DFT results

Ni2PtZn in No. 123; DFT-r2SCAN; worst-axis ρ0λ 9.59 ×10⁻¹⁶ Ω m²; transport spin polarisation 24 %
KZnCrCl6 in No. 163; r²SCAN+U+rVV10; electric field gradient Vzz at K -1.41 ×10²¹ V/m²; EFG asymmetry parameter η at the K site 0.00; abs(CQ) for K 2.05 MHz; frequency of the uppermost K NQR line 1.03 MHz; electric field gradient Vzz at Zn 0.42 ×10²¹ V/m²; EFG asymmetry parameter η at the Zn site 0.00
YScRuPt in No. 99; DFT-r2SCAN; formation energy per atom -0.92 eV atom⁻¹
Ba2NpO3N in No. 71; DFT-r2SCAN; max. atomic-sphere spin moment ms 1.91 μ_B
Ti12In3Sn in No. 47; DFT-r2SCAN; average atomic basin volume of titanium from Bader analysis 15.1 Å³; average atomic basin volume of indium from Bader analysis 27.8 Å³; average atomic basin volume of tin from Bader analysis 29.3 Å³
SrVTeO6 in P-31c; DFT-r2SCAN; E_hull 22 meV per atom; cohesive energy (E_coh) 5.09 eV atom⁻¹; ρ 4.87 g/cm³; ΔHf (incl. SOC) -2.219 eV atom⁻¹
TiTa5W4 in No. 123; DFT-r2SCAN; dNN(Ta–W) 2.76 angstrom; dNN(Ti–Ta) 2.85 angstrom
PtAg2Au5 in No. 55; DFT-r2SCAN; L* 82; CIELAB a* 2; color parameter b* 7; metric chroma C*ab 7
BaCaRh4 in F-43m; DFT-r2SCAN; bulk modulus B0 117 GPa
CsFeAsF6 in No. 5; r²SCAN+U; ⟨q_Bader⟩(Cs) 0.95 e; ⟨q_Bader⟩(Fe) 1.57 e; ⟨q_Bader⟩(As) 2.06 e; ⟨q_Bader⟩(F) -0.76 e
Ni4PdAlAs in P4/mmm; DFT-r2SCAN; L* 83; CIELAB a* 2; color parameter b* 5; metric chroma C*ab 5
FeRh4Zn2Ga in No. 123; DFT-r2SCAN; bare intraband plasma frequency ħω_p 5.05 eV; minimum unscreened ħω_p over polarizations 4.99 eV; lowest plasmon energy ħω_pl 16.51 eV; solar absorptance of an opaque sample 42 %; T_vis of a 10 nm film 19 %; spectral width of the hyperbolic regime 0.00 eV
Cs4Zn2PbSn in No. 38; r²SCAN + SOC; energy separation of the spin-split valence bands 12 meV; valence-band linear Rashba/Dresselhaus spin-splitting coefficient 0.27 eV Å; spin-orbit-induced spin splitting in the conduction band 13 meV; k-linear conduction-band spin-splitting coefficient 0.14 eV Å
C14H11ErN2O11 in P-1; r²SCAN+rVV10; formation energy per atom -0.82 eV atom⁻¹
NiZrTeO6 in P-31c; r²SCAN+U; average atomic basin volume of nickel from Bader analysis 9.9 Å³; average atomic basin volume of zirconium from Bader analysis 10.1 Å³; average atomic basin volume of tellurium from Bader analysis 8.5 Å³; average atomic basin volume of oxygen from Bader analysis 12.8 Å³
Y4RuZn in No. 15; DFT-r2SCAN; net magnetization 0.04 μ_B/atom
Fe2InBr6Cl2 in No. 1; r²SCAN+U+rVV10; in-plane conduction-band effective mass 6.4 m_0; me* (DOS) 9.0 m_0; effective DOS Nc (T = 300 K) 6.7e+20 cm^-3; energy offset of the next same-spin conduction band 0.03 eV; hole effective mass 6.2 m_0; intralayer hole effective mass 4.2 m_0
Sc2MgPd in No. 123; DFT-r2SCAN; formation energy per atom -0.42 eV atom⁻¹
Na2Au2UTe4 in No. 12; r²SCAN+rVV10; me* (DOS) 5.2 m_0; effective DOS Nc (T = 300 K) 2.9e+20 cm^-3; energy offset of the next same-spin conduction band 0.12 eV; hole effective mass 0.60 m_0; DOS effective mass m*_DOS (holes) 1.5 m_0; effective density of states in the valence band at 300 K 4.6e+19 cm^-3
Ti4CN2 in No. 63; DFT-r2SCAN; spectral width of the hyperbolic regime 0.00 eV; average interband contribution to Im(ε) in the 800–2500 nm range 48
BaWF5 in No. 15; DFT-HSE06; largest sphere-integrated W moment magnitude 1.46 μ_B
PrScO3 in Pnma; DFT-r2SCAN; bulk modulus B0 172 GPa
MoCuAl2 in No. 65; DFT-r2SCAN; abs(CQ) for Cu 25.7 MHz; frequency of the uppermost Cu NQR line 12.9 MHz; electric field gradient Vzz at Al -3.79 ×10²¹ V/m²; EFG asymmetry parameter η at the Al site 0.79; abs(CQ) for Al 13.4 MHz; frequency of the uppermost Al NQR line 3.68 MHz
HfRhPt4 in No. 12; DFT-r2SCAN; ⟨q_Bader⟩(Hf) 1.96 e; ⟨q_Bader⟩(Rh) -0.02 e; ⟨q_Bader⟩(Pt) -0.48 e
LaRh2As2 in No. 12; DFT-r2SCAN; stiffness matrix element C11 243 GPa; stiffness matrix element C12 93.9 GPa; stiffness matrix element C13 79.6 GPa; stiffness matrix element C22 157 GPa; stiffness matrix element C23 47.7 GPa; stiffness matrix element C33 121 GPa
CsSmMnSe3 in No. 63; r²SCAN+rVV10; b-axis hole mass mh,b 2.9 m_0; m*h,a 4.1 m_0; effective hole mass along the crystallographic c axis 4.5 m_0
NbCoAu in Cmcm; DFT-r2SCAN; abs(CQ) for Co 29.6 MHz; frequency of the uppermost Co NQR line 6.21 MHz
Y5InGa2 in I4/mcm; DFT-r2SCAN; Y 4d orbital occupancy per atom 1.9; centroid of the occupied Y 4d PDOS (EF = 0) -1.54 eV; In 5s orbital occupancy per atom 1.2; centroid of the occupied In 5s PDOS (EF = 0) -5.71 eV; In 5p orbital occupancy per atom 2.8; centroid of the occupied In 5p PDOS (EF = 0) -1.48 eV
Cs2Hg3Ge2S8 in P-1; r²SCAN + SOC; energy separation of the spin-split valence bands 0.00 meV; valence-band linear Rashba/Dresselhaus spin-splitting coefficient 0.00 eV Å; spin-orbit-induced spin splitting in the conduction band 0.00 meV; k-linear conduction-band spin-splitting coefficient 0.00 eV Å
Co3Ta2S8 in No. 55; DFT-r2SCAN; average atomic basin volume of cobalt from Bader analysis 10.9 Å³; average atomic basin volume of tantalum from Bader analysis 11.9 Å³; average atomic basin volume of sulfur from Bader analysis 23.3 Å³
PtTi3Te6 in No. 148; DFT-r2SCAN; bulk modulus B0 55 GPa
C24H26N4S2 in No. 2; r²SCAN+rVV10; electric field gradient Vzz at S 15.6 ×10²¹ V/m²; EFG asymmetry parameter η at the S site 0.53; abs(CQ) for S 26.2 MHz; frequency of the uppermost S NQR line 13.7 MHz